Computed values

CdF12Sb2 (space group P-1) | r²SCAN+rVV10 | formation energy: -2.52 eV/atom
AlCu2La5 (space group I4/mcm) | r²SCAN | formation energy: -0.17 eV/atom
Br5ClCs2Np (space group I4mm) | r²SCAN+U | formation energy: -1.98 eV/atom
Au4CuTi (space group Pmmm) | r²SCAN | formation energy: -0.21 eV/atom
Sc3Fe7Al2 (space group R-3m) | r²SCAN | formation energy: -0.21 eV/atom
HfI6Ru (space group P-31m) | r²SCAN+rVV10 | formation energy: -0.69 eV/atom
AlHf2Ir3 (space group P63/mmc) | r²SCAN | formation energy: -0.97 eV/atom
CaInLaSn (space group Pmmm) | r²SCAN | formation energy: -0.70 eV/atom
AgO8S2Y (space group R-3) | r²SCAN | formation energy: -1.89 eV/atom
CoErIn5 (space group P4/mmm) | r²SCAN | formation energy: -0.29 eV/atom
C7H4CuN4O3 (space group P-1) | r²SCAN+rVV10 | formation energy: -0.15 eV/atom
Ac3Al2CuO9 (space group P-3m1) | r²SCAN | formation energy: -3.12 eV/atom
NiPd2Pt (space group P4/mmm) | r²SCAN | formation energy: -0.02 eV/atom
CuTe2Zr (space group P21/m) | r²SCAN+rVV10 | formation energy: -0.70 eV/atom
Cu2S2Sr (space group I4/mmm) | r²SCAN | formation energy: -1.06 eV/atom
AlBiS2 (space group C2/c) | r²SCAN | formation energy: -0.88 eV/atom
Ag5MgSc4 (space group P4/mmm) | r²SCAN | formation energy: -0.25 eV/atom
Ba4ClIN2 (space group R-3m) | r²SCAN+rVV10 | formation energy: -1.49 eV/atom
Mo5PdRh6 (space group Immm) | r²SCAN | formation energy: -0.15 eV/atom
GeSr2Te4 (space group P21/m) | r²SCAN+rVV10 | formation energy: -1.11 eV/atom
Zr3Ir2PdIn2Al (space group Amm2) | r²SCAN | formation energy: -0.84 eV/atom
CsSiB3O7 (space group Pna21) | r²SCAN | formation energy: -2.71 eV/atom
Pd4Sn7Sr3 (space group C2/m) | r²SCAN | formation energy: -0.64 eV/atom
AsCd3ClI2 (space group Pm) | r²SCAN+rVV10 | formation energy: -0.63 eV/atom